DFT (r2SCAN) predicts that molecular O2 at an interstitial site in a-InGaZnO4 generated with a cooling rate of 270 K/ps (mean over sites beside voids) (remark: a learned potential made the glass; not checked against measurements, and a related check on crystals missed) has a transition level below conduction band (0/-2) of 0.37 eV, a transition level below conduction band (0/-1) of 0.53 eV and a transition level below conduction band (-1/-2) of 0.19 eV. ωB97M-V//ωB97X-D3(BJ) predicts that gaseous ZrCl2(NH2)2 (name: diamidodichlorozirconium) (remark: not checked against measurements) has a vertical ionization energy of 9.93 eV, an adiabatic ionization energy of 9.18 eV, an adiabatic electron affinity of 0.52 eV and an anion vertical detachment energy of 1.10 eV. PBEsol ΔSCF on r²SCAN+rVV10 geometries gives a surface Co atom (bonded to 6 Si, and to O and Mo of the adsorbate; 0.5 Å below the adsorbate-free surface's top heavy atom; one of 2 alike) beside intact adsorbed MoO2Cl2 on CoSi2(111) (bare, Si-Co-Si termination) (coverage 0.91 per nm²) (remark: its lab check passed, but had no case like this; partly dissociated, with a bond stretched by over 18%) a core-level Co 2p3/2 binding-energy shift (relative to the substrate's own line) of -0.06 eV. PBE0-D3(BJ) gives the gas-phase reaction SiH3(NSi2H6) + H2O → SiH2(NSi2H6)(OH) + H2 (NSi2H6: disilylamido) (remark: not checked against measurements; the barrier from the reactants' complex may be much higher) an activation enthalpy at 298 K (one step, from separated reactants) of 117.8 kJ/mol and an activation entropy at 298 K and 1 bar (one step, from separated reactants) of -154 J/(mol K). DFT (r2SCAN) predicts that the Σ17 (334)/[1-10] symmetric tilt GB in B1-MgO (remark: not checked against measurements) has a work of separation of 3.06 J/m². PBEsol ΔSCF on r²SCAN+rVV10 geometries gives a surface Ru atom (bonded to H, O and 9 Ru; 1.1 Å below the adsorbate-free surface's top heavy atom) beside reacted GeH4 (split into GeH3 (on Ru) and H (on Ru)) on Ru(0001) with a quarter monolayer of atomic oxygen adsorbed at hcp hollows in a (2×2) arrangement (coverage 0.99 per nm²) (remark: its lab check passed, but had no case like this; other products may be lower) a core-level Ru 3d5/2 binding energy (from the Fermi level, calibrated to one measured line) of 280.03 eV and a core-level Ru 3d5/2 binding-energy shift (relative to the substrate's own line) of 0.04 eV. ωB97X-D3(BJ) predicts that the gas-phase ligand exchange IrCl(CO)3 + AlH3 → IrH(CO)3 + AlH2Cl has a Ir-H distance (new bond in the first product) of 1.65 Å, a Ir-H Mayer bond order (new bond in the first product) of 0.78, a Hirshfeld charge on the Ir in the first product of -0.10 e, a Al-Cl distance (new bond in the second product) of 2.10 Å, a Al-Cl Mayer bond order (new bond in the second product) of 1.18 and a Hirshfeld charge on the Al in the second product of 0.52 e. LDA on r²SCAN+rVV10 geometries predicts that a t-ZrO2 (101) slab in vacuum (P42/nmc, 5 cation layers) (indexed on a 3.6 × 3.6 × 5.2 Å cell, at +1.5% biaxial strain, bare) (remark: not checked against measurements; it may have no barrier to the lower form; only metastable) has a surface energy (mean of both faces, relative to the equally strained crystal) of 1.48 J/m², an energy relative to the bulk monoclinic (P21/c) phase without strain of 513.4 meV per cation and a magnitude of the difference between its faces' vacuum levels of 0.01 eV.